Calculated properties

Calculations on TaCl₅ adsorbed on the hydroxylated anatase TiO₂ (001) surface (4.7 terminal OH nm⁻²) (not dissociated, surface concentration 0.78E14 cm-2) with r2SCAN+rVV10 (remark: the real surface's reconstruction is left out) yield a shortest bond from adsorbate Ta to surface O of 2.14 Å, a shortest hydrogen bond (O-H···Cl, from the surface's H to the acceptor) of 2.39 Å and a largest change in Ta-Cl bond length on adsorption of 0.108 Å.
Calculations on TaCl5 adsorbed on Ir(111), with a quarter layer of O in fcc hollows (2×2) (coverage 0.98 per nm², intact) with rev-vdW-DF2 (remark: at best metastable, as a reacted form is lower in r2SCAN+rVV10; a bond of the surface opens) yield a shortest bond from adsorbate Ta to surface O of 1.83 Å.
With r2SCAN+rVV10, we obtain for Ta(NtBu)(NEt2)3 adsorbed on Ru(0001), with a quarter layer of O in hcp hollows (2×2) (not dissociated, surface concentration 0.57E14 cm-2) a shortest bond from adsorbate Ta to surface O of 2.37 Å, a shortest bond from adsorbate H to surface Ru of 1.84 Å, a largest change in C-H bond length on adsorption of 0.100 Å, a largest change in C-N bond length on adsorption of -0.066 Å and a largest change in Ta-N bond length on adsorption of 0.048 Å.